DFT results

| Crystal | Space group | Functional | Remark | Result |
|---|---|---|---|---|
| Ag8GaMg2 | C2/m, No. 12 | r²SCAN | - | imaginary part of the dielectric constant due to interband transitions at 0.5 eV 116; imaginary part of the dielectric constant due to interband transitions at 0.75 eV 56; imaginary part of the dielectric constant due to interband transitions at 1 eV 26; imaginary part of the dielectric constant due to interband transitions at 1.25 eV 14; imaginary part of the dielectric constant due to interband transitions at 1.5 eV 9.4; imaginary part of the dielectric constant due to interband transitions at 2 eV 6.2 |
| Ga4Pd3Y2Zn | P-4m2, No. 115 | r²SCAN | - | plasma energy 5.16 eV; square root of the mean-square Fermi velocity 5.76 ×10⁵ m/s; ρ·λ 11.4 ×10⁻¹⁶ Ω m²; ωp,min 3.34 eV; largest principal value of ωp 5.86 eV; ρ × λ (best axis) 8.93 ×10⁻¹⁶ Ω m² |
| MnPt9Sn2 | P4/mmm | r²SCAN | - | modulus of the Mn atomic spin moment with SO coupling 4.16 Bohr magnetons; total spin mag. moment incl. SO coupling 5.00 μB per formula unit |
| Pt2Sb2Sr | P4/nmm, No. 129 | r²SCAN | - | plasma energy 3.88 eV; square root of the mean-square Fermi velocity 5.27 ×10⁵ m/s; ρ·λ 20.2 ×10⁻¹⁶ Ω m²; ωp,min 2.78 eV; largest principal value of ωp 4.32 eV; ρ × λ (best axis) 16.1 ×10⁻¹⁶ Ω m² |
| Au3Pd4Sb2 | C2/m, No. 12 | r²SCAN | - | density of states at the Fermi energy including spin-orbit interaction 0.30 per eV per atom |
| CsCl-type HgLi | Pm-3m, No. 221 | r²SCAN | - | mean Bader basin volume V_Bader of Li 3.6 Å^3; mean Bader basin volume V_Bader of Hg 32.2 Å^3 |
| OF2 | Pnma | r²SCAN | - | r2SCAN-calculated gap in the absence of spin-orbit effects 3.40 eV |
| Ca2Cu2HfS5 | C2/m, No. 12 | r²SCAN | - | ratio of bulk modulus to shear modulus 1.98; speed of sound (longitudinal) 4.80 km s⁻¹; transverse wave speed cT 2.64 km s⁻¹; average speed of sound 2.94 km s⁻¹; Debye temperature θD 327 K; minimum lattice contribution to the thermal conductivity 0.78 W/m·K |
| BrEuHO | C2/m, No. 12 | r²SCAN | - | first-neighbor distance r(O–H) 0.96 angstrom; first-neighbor distance r(Eu–O) 2.45 angstrom; first-neighbor distance r(H–Br) 2.88 angstrom |
| C10H8Cl2N2OPb | C2 | r2SCAN+rVV10 shifted to the HSE06 gap | - | direct absorption edge (α = 1 μm⁻¹) 3.13 eV; calculated excess of the optical onset over the energy gap 0.07 eV; direct absorption edge (α = 10 μm⁻¹) 3.13 eV; direct absorption coefficient at 589 nm 0.00 per μm; photovoltaic efficiency limit of a 0.5 μm film from direct optical transitions 2.7 % |
| BaCrCu2S4 | I222, No. 23 | r²SCAN | - | volumetric mass density 4.09 g/cm^3 |
| As3K4 | Cmcm, No. 63 | HSE | - | calculated Eg (direct) 0.63 eV |
| AsCeNTc | P4/nmm, No. 129 | r²SCAN | - | optical dielectric constant (real part, 633 nm) 6.6; imaginary relative permittivity (2nk) at 633 nm 16 |
| Cl6MnRb2 | Fm-3m, No. 225 | HSE | - | largest sphere-integrated Mn moment magnitude 3.18 Bohr magnetons |
| Hf3Nb3Sn2 | R32, No. 155 | r²SCAN | - | average volume per atom 20.1 Å³/atom |
| Br4Hg2InTl | P1, No. 1 | r2SCAN+rVV10 shifted to the HSE06 gap | - | static refractive index n(0) 2.31; optical dielectric constant 5.36; real part of the complex refractive index at 589 nm 2.60; double refraction at long wavelengths 0.221; refractive-index anisotropy at 589 nm 0.477; direct absorption edge (α = 1 μm⁻¹) 2.35 eV |
| AsClRb4 | I41/amd, No. 141 | HSE | - | calculated Eg (direct) 0.70 eV; calculated energy gap including spin-orbit interaction 0.54 eV |
| InHfTe2 | P-3m1 | r2SCAN+rVV10 | - | imaginary part of the dielectric constant due to interband transitions at 0.5 eV 7.2; imaginary part of the dielectric constant due to interband transitions at 0.75 eV 6.6; imaginary part of the dielectric constant due to interband transitions at 1 eV 10; imaginary part of the dielectric constant due to interband transitions at 1.25 eV 17; imaginary part of the dielectric constant due to interband transitions at 1.5 eV 20; imaginary part of the dielectric constant due to interband transitions at 2 eV 7.5 |
| YbMg2Cu9 | P63/mmc | r²SCAN | - | D(EF) 0.42 per eV per atom |
| LaPdPt2 | R-3m, No. 166 | r²SCAN | - | σ_abs/V for a small spherical nanoparticle in water at λ = 400–700 nm 14 μm²/μm³; σ_abs/V for a small spherical nanoparticle in water at λ = 700–1350 nm 4.2 μm²/μm³ |
| BaCuPuTe4 | P21/m | r2SCAN+rVV10 | - | Ba 5p orbital occupancy per atom 6.0; band center ε_5p − EF of occupied Ba states -13.37 eV; Cu 3d orbital occupancy per atom 9.8; band center ε_3d − EF of occupied Cu states -2.59 eV; Pu 6d orbital occupancy per atom 2.3; Pu 5f orbital occupancy per atom 5.3 |
| Ag2PdZn3 | P4/mmm, No. 123 | r²SCAN | - | shear elastic modulus 28.8 GPa; Young's modulus E 80.0 GPa; Poisson coefficient 0.39; volumetric mass density 9.55 g/cm^3; bulk modulus 118 GPa; universal elastic anisotropy index 8.9 |
| Bi2Sr2Zn | Ibam, No. 72 | r2SCAN+rVV10 | - | solar energy absorption of an opaque layer 59 %; visible light transmission (VLT) through a 10 nm film 28 %; width of the hyperbolic region 0.00 eV; mean ε2 over 800–2500 nm (interband only, no Drude term) 2.0 |
| AgC3Zr4 | P63/mmc, No. 194 | r²SCAN | - | μ0M 0.070 T; spin polarization at the Fermi level -48 % |
| CaO7P2Rh | Imma, No. 74 | r²SCAN | - | Vzz(P) 4.96 ×10²¹ V/m²; asymmetry parameter of the electric field gradient at P 0.72 |
| Fe2Zn | Cmcm, No. 63 | r²SCAN | - | plasma energy 5.97 eV; square root of the mean-square Fermi velocity 6.37 ×10⁵ m/s; ρ·λ 10.3 ×10⁻¹⁶ Ω m²; ωp,min 5.64 eV; largest principal value of ωp 6.33 eV; ρ × λ (best axis) 8.12 ×10⁻¹⁶ Ω m² |
| GdCuGa3 | I4mm | r²SCAN | - | magnitude of e²qQ/h at the Cu site 5.13 MHz; highest nuclear quadrupole resonance frequency of copper 2.56 MHz |
| YFeIr | Imma | r²SCAN | - | Y 4d orbital occupancy per atom 2.2; band center ε_4d − EF of occupied Y states -2.52 eV; Fe 3d orbital occupancy per atom 6.6; band center ε_3d − EF of occupied Fe states -2.89 eV; Ir 5d orbital occupancy per atom 8.1; band center ε_5d − EF of occupied Ir states -2.87 eV |
| CaCoO6Os | P312, No. 149 | r2SCAN+U | - | spacing between the uppermost valence band and the next one of like spin 0.79 eV |
| Hf2Rh5Ta | Pbam, No. 55 | r²SCAN | - | unscreened plasma energy of the conduction electrons 2.87 eV; minimum unscreened plasma energy over polarizations 2.53 eV; lowest plasmon energy ħω_pl 11.38 eV; solar energy absorption of an opaque layer 44 %; visible light transmission (VLT) through a 10 nm film 21 %; width of the hyperbolic region 0.00 eV |
| InOY3 | P63/mmc, No. 194 | r²SCAN | metallic, and in good metals electrons carry most of the heat | ratio of bulk modulus to shear modulus 1.56; speed of sound (longitudinal) 4.80 km s⁻¹; transverse wave speed cT 2.82 km s⁻¹; average speed of sound 3.13 km s⁻¹; Debye temperature θD 330 K; minimum lattice contribution to the thermal conductivity 0.73 W/m·K |
| AsNi9Sb2 | P4/mmm, No. 123 | r²SCAN | - | μ0M 0.075 T; spin polarization at the Fermi level 18 % |